Calculated properties

1. ZnTe (F-43m) with Al replacing 3.12% of the Zn atoms (5.6×10²⁰ cm⁻³), periodic array of neutral dopants, at the undoped r2SCAN+rVV10 lattice, no spin-orbit coupling: TASK on r²SCAN geometries (remark: the same calculation in HSE06 missed its lab check; the sampled k-points may miss some valleys) absorption-edge blueshift for the pristine host with as many added electrons and a uniform compensating background 0.506 eV, optical effective mass of the undoped host with the same number of electrons added in a jellium background 0.269 m_e, unscreened Drude plasma energy with the dopants replaced by jellium at the same free-electron density 1.69 eV
2. Cd-doped GaAlAs2 (P-4m2, 1.4×10²¹ cm⁻³, 12.5% of Ga sites substituted), ordered alloy, periodic array of neutral dopants, at the undoped r2SCAN lattice, no spin-orbit coupling: HSE06 on r²SCAN geometries (remark: this method missed its lab check) absorption-edge blueshift of the pristine host in the rigid-band approximation (RBA) at equivalent hole doping 0.389 eV, Drude effective mass for an equal density of holes in the rigid bands of the undoped host 0.494 m_e, unscreened plasma energy of the undoped host in the rigid-band approximation at the same hole concentration 1.95 eV
3. Al-doped wurtzite CdSe (P6₃mc) with 6.25% of the Cd sites replaced by Al (1.1×10²¹ cm⁻³), periodic array of neutral dopants, at the undoped r2SCAN+rVV10 lattice, no spin-orbit coupling: HSE06 on r²SCAN geometries (remark: this method missed its lab check) increase in the optical gap ΔEg,opt (undoped host, rigid bands, equal electron density) 1.606 eV, optical effective mass of the undoped host in the rigid-band approximation at the same electron concentration 0.443 m_e, bare plasma frequency ωp of the pristine host under rigid-band n-type doping to the same carrier density 1.85 eV
4. GaSb (F-43m) with 6.25% of the Ga atoms replaced by Cd (1.1×10²¹ cm⁻³), periodic array of neutral dopants, at the undoped r2SCAN+rVV10 lattice, no spin-orbit coupling: HSE06 on r²SCAN geometries (remark: this method missed its lab check) absorption-edge blueshift of the pristine host in the rigid-band approximation (RBA) at equivalent hole doping 0.694 eV, Drude effective mass for an equal density of holes in the rigid bands of the undoped host 0.349 m_e, unscreened plasma energy of the undoped host in the rigid-band approximation at the same hole concentration 2.08 eV
5. InN (P63mc) with Ge on 6.25% of the In sites (2.0×10²¹ cm⁻³), periodic array of neutral dopants, at the undoped r2SCAN lattice, no spin-orbit coupling: r2SCAN meta-GGA (remark: the same calculation in HSE06 missed its lab check) increase in the optical gap ΔEg,opt (undoped host, rigid bands, equal electron density) 2.332 eV, optical effective mass of the undoped host in the rigid-band approximation at the same electron concentration 0.576 m_e, bare plasma frequency ωp of the pristine host under rigid-band n-type doping to the same carrier density 2.19 eV
6. GaSb (F-43m) with 6.25% of the Ga atoms replaced by Si (1.1×10²¹ cm⁻³), periodic array of neutral dopants, at the undoped r2SCAN+rVV10 lattice, no spin-orbit coupling: LAK on r²SCAN geometries (remark: the same calculation in HSE06 missed its lab check) increase in the optical gap ΔEg,opt (undoped host, rigid bands, equal electron density) 0.619 eV, optical effective mass of the undoped host in the rigid-band approximation at the same electron concentration 0.212 m_e, bare plasma frequency ωp of the pristine host under rigid-band n-type doping to the same carrier density 2.68 eV
7. P6₃mc phase of InN with 2.78% of its nitrogen atoms replaced by sulfur (8.9×10²⁰ cm⁻³), periodic array of neutral dopants, at the undoped r2SCAN lattice, no spin-orbit coupling: r2SCAN meta-GGA (remark: the same calculation in HSE06 missed its lab check) absorption-edge blueshift for the pristine host with as many added electrons and a uniform compensating background 1.728 eV, optical effective mass of the undoped host with the same number of electrons added in a jellium background 0.427 m_e, unscreened Drude plasma energy with the dopants replaced by jellium at the same free-electron density 1.70 eV
8. GaSb (F-43m) with Se on 6.25% of the Sb sites (1.1×10²¹ cm⁻³), periodic array of neutral dopants, at the undoped r2SCAN+rVV10 lattice, no spin-orbit coupling: r2SCAN meta-GGA (remark: the same calculation in HSE06 missed its lab check) increase in the optical gap ΔEg,opt (undoped host, rigid bands, equal electron density) 0.712 eV, optical effective mass of the undoped host in the rigid-band approximation at the same electron concentration 0.204 m_e, bare plasma frequency ωp of the pristine host under rigid-band n-type doping to the same carrier density 2.72 eV
9. CdTe (F-43m) with Cu replacing 3.12% of the Cd atoms (4.5×10²⁰ cm⁻³), periodic array of neutral dopants, at the undoped r2SCAN+rVV10 lattice, no spin-orbit coupling: LAK on r²SCAN geometries (remark: the same calculation in HSE06 missed its lab check) absorption-edge blueshift of the pristine host in the rigid-band approximation (RBA) at equivalent hole doping 0.250 eV, Drude effective mass for an equal density of holes in the rigid bands of the undoped host 0.619 m_e, unscreened plasma energy of the undoped host in the rigid-band approximation at the same hole concentration 1.00 eV
10. R3m InGaZnO4 with 11.1% of the Zn atoms replaced by Tl (1.4×10²¹ cm⁻³), crystal with Ga and Zn in separate layers, periodic array of neutral dopants, at the undoped r2SCAN lattice, no spin-orbit coupling: r2SCAN meta-GGA (remark: the same calculation in HSE06 missed its lab check) increase in the optical gap ΔEg,opt (undoped host, rigid bands, equal electron density) 1.350 eV, optical effective mass of the undoped host in the rigid-band approximation at the same electron concentration 0.467 m_e, bare plasma frequency ωp of the pristine host under rigid-band n-type doping to the same carrier density 2.01 eV
11. wurtzite CdSe (P63mc) with Cl on 6.25% of the Se sites (1.1×10²¹ cm⁻³), periodic array of neutral dopants, at the undoped r2SCAN+rVV10 lattice, no spin-orbit coupling: r2SCAN meta-GGA (remark: the same calculation in HSE06 missed its lab check) increase in the optical gap ΔEg,opt (undoped host, rigid bands, equal electron density) 1.556 eV, optical effective mass of the undoped host in the rigid-band approximation at the same electron concentration 0.470 m_e, bare plasma frequency ωp of the pristine host under rigid-band n-type doping to the same carrier density 1.80 eV
12. In2O3 (Ia-3) doped with lead to 4.8×10²⁰ cm⁻³ (1.56% of the indium sites), periodic array of neutral dopants, site beside 6 O, at the undoped r2SCAN lattice, site symmetry 2, no spin-orbit coupling: LAK on r²SCAN geometries (remark: the same calculation in HSE06 missed its lab check; another form is close in energy, and other methods may prefer it) increase in the optical gap ΔEg,opt (undoped host, rigid bands, equal electron density) 0.821 eV, optical effective mass of the undoped host in the rigid-band approximation at the same electron concentration 0.335 m_e, bare plasma frequency ωp of the pristine host under rigid-band n-type doping to the same carrier density 1.40 eV